First-principles data

PET-OMat-S (machine-learned potential) run on Ag8Ga [I4/mmm] finished: elastic tensor component C44 = 30.73 GPa, Hill-averaged Poisson ratio = 0.392, polycrystalline longitudinal elastic wave velocity vl = 3.376 km s⁻¹, shear sound speed (polycrystalline) = 1.425 km s⁻¹, Debye temperature from elastic wave velocities = 184.1 K
MACE-MPA-0 (machine-learned potential) run on ordered ScW₀.₅Mo₀.₅ [P4mm] finished: elastic tensor component C44 = 50.83 GPa, Hill-averaged Poisson ratio = 0.266, polycrystalline longitudinal elastic wave velocity vl = 4.471 km s⁻¹, shear sound speed (polycrystalline) = 2.525 km s⁻¹, Debye temperature from elastic wave velocities = 312.3 K
MACE-MPA-0 (machine-learned potential) run on Pd8Li [I4/mmm] finished: elastic tensor component C44 = 70.38 GPa, Hill-averaged Poisson ratio = 0.341, polycrystalline longitudinal elastic wave velocity vl = 4.136 km s⁻¹, shear sound speed (polycrystalline) = 2.032 km s⁻¹, Debye temperature from elastic wave velocities = 273.9 K
SevenNet-l3i5 (machine-learned potential) run on RbKHgSb [P-6m2] finished: elastic tensor component C44 = 6.69 GPa, Hill-averaged Poisson ratio = 0.361, polycrystalline longitudinal elastic wave velocity vl = 2.088 km s⁻¹, shear sound speed (polycrystalline) = 0.972 km s⁻¹, Debye temperature from elastic wave velocities = 96.04 K